Computed values

* hydroxylated monoclinic HfO2(-111), with 2.3 terminal OH and 2.3 bridging OH per nm², band of the Si-O stretch of O bonded to Hf and Si (one mode per cell) at the reacting site after the step O-H* + SiH3(NSi2H6) → O-SiH3* + disilazane, 1.3 nm² cell: rev-vdW-DF2 (remark: the product may have lower forms) mean length of the stretching bonds 1.655 Å
* hydroxyl-terminated α-Al2O3(0001) (15.3 μ-OH/nm²), band of the Mo-O stretch of O bonded to Al and Mo (one mode per cell) at the reacting site after the step O-MoF5* + H2O → O-MoF4(OH)* + HF (earlier: MoF6 binds at O-H and loses F as HF), cell covering 1.4 square nanometres: DFT-PBEsol (remark: the product may have lower forms) mean length of the stretching bonds 1.754 Å
* α-cristobalite SiO2(101) with 4.9 single silanols per nm², band of the Si-O stretch of OH bonded to Si (mixed with the bend of OH bonded to Si; motion of the slab's own bonds; the higher in wavenumber of 2 such; one mode per cell) at the reacting site before the step O-SiMe3* + SiH2Cl2 → O-SiH2Cl* + SiMe3Cl (earlier: SiMe3(NMe2) binds at O-H and loses NMe2 as HNMe2), 1.6 nm² cell: rev-vdW-DF2 mean length of the stretching bonds 1.645 Å
* saturated AlN(10-10) with one Al–NH2 bond per topmost Al and one N–H bond per topmost N, band of the Al-N stretch of NH2 bonded to Al (one mode per cell) at the reacting site after the step N-H* + SiMe3(NMe2) → N-SiMe3* + HNMe2, cell covering 0.9 square nanometres: rev-vdW-DF2 (remark: the product may have lower forms) mean length of the stretching bonds 1.843 Å